Simulation summary

* β-gallium oxide, Zn$_\text{Ga}$–Zr$_\text{Ga}$, charge 0, on the Ga site with 6 O at 1.94 to 2.07 Å, atom: O with 1 Ga at 1.83 Å, 1 Zr at 1.97 Å and 1 Zn at 2.09 Å, 2.0 Å from the defect: r2SCAN net Bader charge on O in the ground state -1.29 e, Δq$_{Bader}$(O) relative to the pristine bulk 0.01 e
* monoclinic hafnium oxide, Lu$_\text{Hf}$–Y$_\text{Hf}$, q = 0: r2SCAN Bader charge of one O atom 5.7 Å from the defect center -1.31 e
* hexagonal lanthanum oxide, point defect Cr$_\text{La}$, charge +3, atom: O with 1 Cr at 1.65 Å and 3 La at 2.76 to 3.23 Å, 1.6 Å from the defect: r2SCAN net Bader charge on O in the ground state -0.94 e, Δq$_{Bader}$(O) relative to the pristine bulk 0.42 e
* hydroxylated α-Al2O3(0001), with 15.3 bridging OH per nm², surface O atom (bonded to 2 Al, and to Ta of the adsorbate; 0.1 Å above the adsorbate-free surface's top heavy atom; one of 2 alike) beside the adsorbed product of the step O-H* + O-TaCl4* → (O)2TaCl3* + HCl (earlier: TaCl5 binds at O-H and loses Cl as HCl), coverage 0.73 per nm²: r²SCAN on r²SCAN+rVV10 geometries (remark: the product may have lower forms) O Bader charge (ground state) -1.34 e, Bader charge of O with the core hole (hole charge included) -0.82 e